Simulation summary

r2SCAN+rVV10 gives monoclinic AuNa$_{2}$Sb$_{2}$ (C2/m) a colour CIELAB (L*) of 69, a colour CIELAB (a*) of 0.00, a colour CIELAB (b*) of -4 and a colour CIELAB (C*) of 4.

r2SCAN+rVV10 predicts that monoclinic AtCl$_{2}$Y$_{2}$ (C2/m) has a theoretical band gap of 0.82 eV.

r2SCAN+rVV10 gives C14H13NO2 (P-1) a gap slope with pressure of -198 meV/GPa, a theoretical gap slope with log volume of 2.11 eV, a theoretical least direct gap slope with log volume of 2.08 eV and a hydrostatic bulk modulus of 10.7 GPa.

r2SCAN gives La8ZnAl2 (Immm) an electrons per atom (filled shells, Al 3p) of 2.0 and a band centre from the Fermi level (filled shells, Al 3p) of -1.45 eV.

r2SCAN+U+rVV10 gives MnAmI6 (C2/m) a field gradient Vzz (Mn) of -0.52 ×10²¹ V/m², a field gradient's asymmetry (Mn) of 0.01, a quadrupole coupling size (Mn) of 4.13 MHz and a highest NQR line (Mn) of 1.24 MHz.

r2SCAN+rVV10 gives Ca3EuBr8 (R-3m) an energy above hull of 21 meV/atom, a cohesive energy of 4.03 eV/atom and a density of 3.83 g/cm³.

r2SCAN shifted to the HSE06 gap gives Cs2Pt(CN)4Br2 (C2/c) an onset of direct absorption at 1 per μm of 3.75 eV, a theoretical onset above band gap of 0.23 eV, an onset of direct absorption at 10 per μm of 4.47 eV, a direct absorption at 589 nm of 0.00 per μm and an efficiency of an ideal solar cell 0.5 μm thick by direct absorption of 0.4 %.

r2SCAN+rVV10 gives Tm5Bi3 (Pnma) a states at the Fermi level of 0.65 per eV per atom.